Computed values

crystal & space group & case & theory & result \\
\hline
monoclinic TiSiNbGe$_{3}$ & No. 5 & (100) slab, 8.6 Å film & mBEEF & density of states within about 0.2 eV of the Fermi energy 0.544 states/eV per atom \\
tetragonal FeCo$_{4}$Ni$_{4}$ & No. 139 & (001) slab, 6.9 Å film & HISS & density of states within about 0.2 eV of the Fermi energy 0.124 states/eV per atom; near-E$_{F}$ spin polarization 77.74 %; maximum site-projected spin moment 3.366 Bohr magnetons \\
TiRu$_{3}$Al$_{2}$ & - & (010) surface slab, about 13 Å thick ({110} on the underlying cubic axes), with Ge for the outermost Al & WC & density of states within about 0.2 eV of the Fermi energy 0.540 states/eV per atom \\
tetragonal Pt$_{5}$Cu$_{4}$ & No. 139 & (100) slab, 16.1 Å film & DFT-r2SCAN & density of states within about 0.2 eV of the Fermi energy 0.853 states/eV per atom \\
TaMoSi & - & (010) film, about 12 Å thick ({100} on the underlying tetragonal axes) & DFT-HSE06 & density of states within about 0.2 eV of the Fermi energy 0.439 states/eV per atom \\
cubic IrCo$_{2}$Ga & No. 216 & (110) slab, 6.2 Å film & DFT-PBEsol & density of states within about 0.2 eV of the Fermi energy 1.368 states/eV per atom; near-E$_{F}$ spin polarization -68.11 %; maximum site-projected spin moment 1.919 Bohr magnetons \\
monoclinic MgBi$_{2}$ & No. 12 & - & DFT-PBEsol & density of states within about 0.2 eV of the Fermi energy 0.415 states/eV per atom \\
tetragonal CaNi$_{4}$Sb$_{2}$ & No. 136 & (100) slab, 11.3 Å film & DFT-HSE06 & density of states within about 0.2 eV of the Fermi energy 0.406 states/eV per atom \\